First-principles data

Formula  System  Functional  Remark  Initial-state indium 1s core-electron binding energy minus its mean value in the film without defects [eV]  Initial-state In 1s core-level binding energy shift relative to the same atom in the defect-free structure [eV]
amorphous oxide with a metal composition of In:Ga:Zn = 2:1:2  In atom (with a share of the trapped electrons; neighbours O at 2.10, 2.13, 2.21 and 2.36 Å; nearest metal In at 2.86 Å; 2.94 Å from the defect) at interstitial H (charge -1; as a hydroxyl; nearest metals In at 2.6 Å, Zn at 2.6 Å, Zn at 2.6 Å, In at 2.7 Å and In at 2.8 Å)  DFT (r2SCAN)  not checked against measurements; a learned potential made the glass; it may ionize in a larger cell; metals trap two of the electrons, and in HSE06 such forms are almost never as stable as charge +1; without the cell's charged background, about 0.2 eV higher per unit of positive charge; with the core hole its sign may differ  0.13  -0.28
amorphous oxide of In and Ga in the atomic ratio 3:1  In atom (neighbours O at 2.11, 2.14, 2.20, 2.21 and 2.39 Å; H at 1.85 Å; nearest metal Ga at 3.23 Å; 1.85 Å from the defect) at an O vacancy holding two H (charge 0; as two H on metals; the missing O was bonded to 3 In and 1 Ga; nearest metals Ga at 2.1 Å, In at 2.2 Å, In at 2.2 Å, In at 2.3 Å and In at 3.6 Å)  DFT (r2SCAN)  not checked against measurements; a learned potential made the glass; with the core hole its sign may differ  -0.18  0.07